First-principles data

[r²SCAN] orthorhombic HgPbSSe (Pmm2) (remark: doubtful): hole mass (harmonic mean over directions) = 0.893 m_e
[revPBE] rocksalt NTi (Fm3̄m), +3.6% biaxial strain in the (001) plane, other dimensions held: density of states within about 0.2 eV of the Fermi level = 0.474 states/eV per atom, mean Fermi velocity = 6.443 10⁵ m/s
[PBE] orthorhombic HfPb₂S₆Ti (Pmm2), at 2 GPa: volume = 23.9 Å³/atom
[PET-MAD-S 1.6 (machine-learned potential)] trigonal Cd₂HgS₂Se (P3m1), -0.8% biaxial strain in the (0001) plane: energy relative to the unstrained cell = 0.945 meV/atom, mean in-plane stress, positive in tension = -0.699 GPa